Simulation summary

* SiH3N(CH3)2_ad → N(CH3)2_ad + SiH3_ad on Br-precovered TaSi2(10-12) (Si-term., 7.9 Br_ad/nm²), cell cross-section 1.53 nm^2: harmonic transition-state theory on RPBE//rev-vdW-DF2 (remark: the layer has a lower arrangement that the search missed; the saddle has no imaginary mode on a rigid slab; the surface itself rearranges; the layer rearranges into a higher form than its reference, and a lower one may exist; may include a further rebuilding of the surface; a lower path, on which other bonds change too, may exist; may be too fast, as any rise to the separated fragments isn't counted) decadic logarithm of the reactive sticking coefficient at 300 °C in the absence of blocking by the layer -52.7
* the reaction WO2Cl2* → WOCl2* + O* on Si-terminated tetragonal WSi2(112) precovered with 8.0 Cl per nm², 1.24 nm² cell: harmonic transition-state theory on optB88-vdW//rev-vdW-DF2 (remark: the same calculation in rev-vdW-DF2 missed its lab check on clean surfaces' barriers; the layer has a lower arrangement that the search missed; the surface itself rearranges; the layer rearranges into a higher form than its reference, and a lower one may exist; may include a further rebuilding of the surface; may be too fast, as any rise to the separated fragments isn't counted) decadic logarithm of the reactive sticking coefficient at 300 °C in the absence of blocking by the layer -8.1
* reaction Al(N(CH3)2)3* → Al(N(CH3)2)2* + N(CH3)2* on Al/Ni-terminated NiAl(110) precovered with 1.2 iPr-amd per nm², 1.64 nm² cell, iPr-amd: N,N'-diisopropylacetamidinate: harmonic transition-state theory on RPBE//rev-vdW-DF2 (remark: any barrier to entering the layer is left out; may be too fast, as any rise to the separated fragments isn't counted) decadic logarithm of the reactive sticking coefficient at 300 °C in the absence of blocking by the layer -26.2
* the reaction Si3H8* → SiH3SiH2* + SiH3* on Si-terminated MnP-type RhSi(011) (axes b < a < c) precovered with 10.1 F per nm², 1.58 nm² cell: harmonic transition-state theory on r2SCAN+rVV10//rev-vdW-DF2 (remark: the same calculation in rev-vdW-DF2 missed its lab check on clean surfaces' barriers; the layer has a lower arrangement that the search missed; the surface itself rearranges; counts from the reactant's rearranged layer; the top may be too high, as its layer is in a higher form than the reactant's; may include a further rebuilding of the surface; only an estimate, as no saddle converged) decadic logarithm of the reactive sticking coefficient at 300 °C in the absence of blocking by the layer -8.0
* bond-breaking step CH3CH2I* → C2H5* + I* on iodine-precovered rhodium (111), 5.0 I nm⁻², cell cross-section 1.01 nm^2: harmonic transition-state theory on RPBE//rev-vdW-DF2 (remark: any barrier to entering the layer is left out) decadic logarithm of the reactive sticking coefficient at 300 °C in the absence of blocking by the layer -17.4
* HCOOH* dissociation into HCOO* + H* on the Ru(0001) surface at an acac coverage of 2.5 nm⁻², 1.59 nm² cell, acac: acetylacetonate: harmonic transition-state theory on rev-vdW-DF2 (remark: this method missed its lab check on clean surfaces' barriers; any barrier to entering the layer is left out) decadic logarithm of the reactive sticking coefficient at 300 °C in the absence of blocking by the layer -0.5
* reaction SiH3CH3* → CH3* + SiH3* on Si-terminated C54-TiSi2(111) precovered with 4.4 CH3CH(CH3)O per nm², cell cross-section 1.36 nm^2: harmonic transition-state theory on RPBE//rev-vdW-DF2 (remark: the layer has a lower arrangement that the search missed; the surface itself rearranges; counts from the reactant's rearranged layer; the top may be too high, as its layer is in a higher form than the reactant's; the search may have missed a lower arrangement of the layer) decadic logarithm of the reactive sticking coefficient at 300 °C in the absence of blocking by the layer -28.4
* the reaction CH3CH2I* → CH3CHI* + H* on Mo(110) precovered with 3.6 PF3 per nm², 1.12 nm² cell: harmonic transition-state theory on optB88-vdW//rev-vdW-DF2 (remark: the same calculation in rev-vdW-DF2 missed its lab check on clean surfaces' barriers; the path may rise further; any barrier to entering the layer is left out; only an estimate, as no saddle converged; further bonds break past the saddle) decadic logarithm of the reactive sticking coefficient at 300 °C in the absence of blocking by the layer -1.5
* MoO2Br2* dissociation to MoO2Br* + Br* on the (110) face of Si-terminated Mo3Si carrying 7.4 CH3 per nm², cell cross-section 1.35 nm^2: harmonic transition-state theory on r2SCAN+rVV10//rev-vdW-DF2 (remark: the same calculation in rev-vdW-DF2 missed its lab check on clean surfaces' barriers; the layer has a lower arrangement that the search missed; the surface itself rearranges; the layer rearranges into a higher form than its reference, and a lower one may exist; may be too fast, as any rise to the separated fragments isn't counted) decadic logarithm of the reactive sticking coefficient at 300 °C in the absence of blocking by the layer -7.2
* O3* dissociation into O2* + O* on the Ir(111) surface at an acac coverage of 1.9 nm⁻², 1.61 nm² cell, acac: acetylacetonate: harmonic transition-state theory on r2SCAN+rVV10//rev-vdW-DF2 (remark: the same calculation in rev-vdW-DF2 missed its lab check on clean surfaces' barriers; no saddle was found on the path) decadic logarithm of the reactive sticking coefficient at 300 °C in the absence of blocking by the layer 0.0
* SiCl4(ads) → SiCl3(ads) + Cl(ads) on Me-amd-precovered (3.2 nm⁻²) Co/Si-terminated CoSi(100), 1.56 nm² cell, Me-amd: N,N'-dimethylacetamidinate: harmonic transition-state theory on RPBE//rev-vdW-DF2 (remark: the layer has a lower arrangement that the search missed; the barrier may be too low, as DFT didn't follow the whole path; a lower path may have been missed; any barrier to entering the layer is left out; may be too fast, as any rise to the separated fragments isn't counted) decadic logarithm of the reactive sticking coefficient at 300 °C in the absence of blocking by the layer -16.7
* Co(CH2CHCH2)(CO)3* → Co(CH2CHCH)(CO)3* + H* on Co-precovered, Si-terminated CoSi2(111) (6.1 Co/nm²), cell cross-section 1.49 nm^2: harmonic transition-state theory on rev-vdW-DF2 (remark: this method missed its lab check on clean surfaces' barriers; may be too fast, as any rise to the separated fragments isn't counted; further bonds break past the saddle) log10 of the reactive sticking probability at 300 °C 0.0
* reaction Cu(P(CH3)3)(Cp)* → Cu(cyclo[CCHCHCHCH])(P(CH3)3)* + H* on Cu(111): harmonic transition-state theory on RPBE//rev-vdW-DF2 log10 of the reactive sticking probability at 300 °C -16.8
* the reaction H2* → 2 H* on Al-terminated Al3Ti(110) precovered with 8.6 I per nm², 1.4 nm² cell: harmonic transition-state theory on r2SCAN+rVV10//rev-vdW-DF2 (remark: the same calculation in rev-vdW-DF2 missed its lab check on clean surfaces' barriers; the layer has a lower arrangement that the search missed; the surface itself rearranges; counts from the reactant's rearranged layer; the top may be too high, as its layer is in a higher form than the reactant's; the search may have missed a lower arrangement of the layer; may include a further rebuilding of the surface; a lower path may have been missed; DFT didn't follow the whole path) decadic logarithm of the reactive sticking coefficient at 300 °C in the absence of blocking by the layer -13.0
* AlH(CH3)2* → AlH(CH3)* + CH3* on CH3-precovered (6.6 nm⁻²) Al/Co-terminated CoAl(110), cell cross-section 0.91 nm^2: harmonic transition-state theory on optB88-vdW//rev-vdW-DF2 (remark: the same calculation in rev-vdW-DF2 missed its lab check on clean surfaces' barriers; the saddle has no imaginary mode on a rigid slab; the layer rearranges into a higher form than its reference, and a lower one may exist) decadic logarithm of the reactive sticking coefficient at 300 °C in the absence of blocking by the layer -2.2
* the reaction SiHCl3* → SiHCl2* + Cl* on Si-terminated tetragonal MoSi2(112) precovered with 16.9 Si per nm², 1.24 nm² cell: harmonic transition-state theory on optB88-vdW//rev-vdW-DF2 (remark: the same calculation in rev-vdW-DF2 missed its lab check on clean surfaces' barriers; the layer has a lower arrangement that the search missed; the surface itself rearranges; counts from the reactant's rearranged layer; the top may be too high, as its layer is in a higher form than the reactant's) log10 of the reactive sticking probability at 300 °C -4.8
* reaction Cu(P(CH3)3)(Cp)* → Cu(P(CH3)3)* + (Cp)* on Al-terminated θ-CuAl2(001) precovered with 6.0 C2H5 per nm², cell cross-section 1.83 nm^2: harmonic transition-state theory on r2SCAN+rVV10//rev-vdW-DF2 (remark: the same calculation in rev-vdW-DF2 missed its lab check on clean surfaces' barriers; the saddle has no imaginary mode on a rigid slab; the surface itself rearranges; the layer rearranges into a higher form than its reference, and a lower one may exist; the search may have missed a lower arrangement of the layer; getting through the layer probably has a higher barrier; may be too fast, as any rise to the separated fragments isn't counted) decadic logarithm of the reactive sticking coefficient at 300 °C in the absence of blocking by the layer -17.5
* Ni(CH2CHCH2)2* → Ni(CH2CHCH2)(CH2CHCH)* + H* on Ni-precovered, Si-terminated NiSi2(111) (15.6 Ni/nm²), cell cross-section 1.15 nm^2: harmonic transition-state theory on rev-vdW-DF2 (remark: this method missed its lab check on clean surfaces' barriers; the barrier may be too low, as DFT didn't follow the whole path; may be too fast, as any rise to the separated fragments isn't counted) log10 of the reactive sticking probability at 300 °C 0.0
* HCl(ads) → Cl(ads) + H(ads) on NbSi2(10-12) (Si termination) with 5.2 Cl nm⁻² preadsorbed, cell cross-section 1.53 nm^2: harmonic transition-state theory on r2SCAN+rVV10//rev-vdW-DF2 (remark: the same calculation in rev-vdW-DF2 missed its lab check on clean surfaces' barriers; any barrier to entering the layer is left out) decadic logarithm of the reactive sticking coefficient at 300 °C in the absence of blocking by the layer -1.3
* reaction Pt(CH3)3(Cp)* → Pt(CH2)(CH3)2(Cp)* + H* on Si-terminated PtSi(011) (axes b < a < c) precovered with 5.7 Cl per nm², cell cross-section 1.58 nm^2: harmonic transition-state theory on RPBE//rev-vdW-DF2 (remark: the surface itself rearranges; the layer rearranges into a higher form than its reference, and a lower one may exist; may be too fast, as any rise to the separated fragments isn't counted) decadic logarithm of the reactive sticking coefficient at 300 °C in the absence of blocking by the layer -42.5